- NaLuPd6O8 (Pm-3), neutral O vacancy (V_O), 32-atom host supercell, chemical potentials taken from the elemental phases: DFT-HSE06 (remark: doubtful: it includes the strain energy of another functional's geometry) E_f 3.23 eV
- Mg2Cu3Zn (P63/mmc), neutral Zn-on-Cu antisite (Zn_Cu), 36-atom host supercell, chemical potentials taken from the elemental phases: DFT-PBEsol E_f -0.16 eV
- Ta3MoZn8 (P3m1), neutral Zn vacancy (V_Zn) (site 2 of 4), 36-atom host supercell, chemical potentials taken from the elemental phases: PET-MAD-S 1.6 (machine-learned potential) E_f 1.78 eV
- Hf5S3Se5Te2 (P3m1), neutral Se interstitial, 45-atom cell, from the pure elements: rev-vdW-DF2 (remark: doubtful: it includes the strain energy of another functional's geometry) E_f 1.71 eV